DFT results

compound, space group, theory, spin polarisation of the current [%], lowest plasma frequency of any direction [eV], highest plasma frequency of any direction [eV], resistivity times mean free path [10⁻¹⁶ Ω m²], "resistivity times mean free path, along the best axis [10⁻¹⁶ Ω m²]", "resistivity times mean free path, along the worst axis [10⁻¹⁶ Ω m²]"
rhombohedral Zr₃NbFe₈ intermetallic, "R3m, rhombohedral", r²SCAN, 5, 3.05, 3.39, 14.5, 13.5, 16.7
Cu3Au-type MnPt₃, -, r²SCAN, 23, 6.06, 6.06, 7.9, 7.9, 7.9